Task: estimate the PBEsol ΔSCF on r2SCAN+rVV10 geometries result for a surface As atom (bonded to H and 3 In; 0.4 Å below the adsorbate-free surface's top heavy atom) beside the adsorbed product of the step H2 → H* + H* (H2 dissociates at a bond to H) on bare InAs (110) substrate (adsorbed at a surface density of 0.64 × 10¹⁴ per cm²) (remark: its lab check passed, but had no case like this; the product may have lower forms).
Answer: As 3d5/2 binding energy shift relative to the substrate peak 0.58 eV

Task: estimate the r2SCAN ΔSCF on r2SCAN+rVV10 geometries result for a surface As atom (bonded to 2 Ga and In, and to O of the adsorbate; 0.6 Å below the adsorbate-free surface's top heavy atom) beside intact adsorbed O3 on bare In0.5Ga0.5As (110) substrate (adsorbed at a surface density of 0.69 × 10¹⁴ per cm²) (remark: its lab check passed, but had no case like this; the alloy is an ordered stand-in; at best metastable, as a reacted form is lower).
Answer: As 3d5/2 binding energy shift relative to the substrate peak 1.19 eV, initial-state contribution to the As 3d5/2 core-level shift relative to the substrate peak 1.04 eV and screening component of the substrate-referenced arsenic 3d5/2 binding-energy shift 0.15 eV

Task: estimate the HSE06 ΔSCF on r2SCAN+rVV10 geometries result for a surface As atom (bonded to 3 Ga, and to Mo of the adsorbate; 0.2 Å below the adsorbate-free surface's top heavy atom) beside intact adsorbed MoF6 on bare GaAs (110) substrate (adsorbed at a surface density of 0.74 × 10¹⁴ per cm²) (remark: its lab check passed, but had no case like this).
Answer: As 3d5/2 binding energy shift relative to the substrate peak 0.35 eV